Simulation summary

## TiNb2Ta2C5 (R3m, No. 160), neutral Ta_{Nb} (site 1 of 2), relative to the pure elements, supercell of 40 atoms
SevenNet-l3i5 (machine-learned potential) results
E_f: -0.24 eV

## Fe2ScBa3O9 (P-3m1, No. 164), neutral V_{Ba} (site 2 of 2), relative to the pure elements, supercell of 30 atoms
rMS-RPBEl results
remark: doubtful: it includes the strain energy of another functional's geometry
E_f: 7.45 eV

## PtLaGe2 (P2_1/m, No. 11), neutral V_{La}, relative to the pure elements, supercell of 32 atoms
hybrid DFT (HSE06) results
remark: doubtful: it includes the strain energy of another functional's geometry
E_f: 4.92 eV

## Ga2NiCo2IrFe2 (P-4m2, No. 115), neutral V_{Ir}, relative to the pure elements, supercell of 32 atoms
BEEF-vdW results
remark: doubtful: it includes the strain energy of another functional's geometry
E_f: 1.10 eV

## Ag8P (I4/mmm), neutral H interstitial, 27-atom cell, Ag-rich
PET-OMat-S (machine-learned potential) results
E_f: 0.57 eV

## inverse perovskite AuRb3O, neutral H_{i}, relative to the pure elements, supercell of 40 atoms
DFT (LDA) results
E_f: 0.40 eV

## Pt2RuSc3 (P4/mmm, No. 123), neutral Ru_{Pt}, relative to the pure elements, supercell of 24 atoms
hybrid DFT (HSE06) results
remark: doubtful: it includes the strain energy of another functional's geometry
E_f: 1.08 eV

## Sn5S6Se4 (P-3m1, No. 164), neutral S_{i}, relative to the pure elements, supercell of 45 atoms
rVV10 results
E_f: 0.78 eV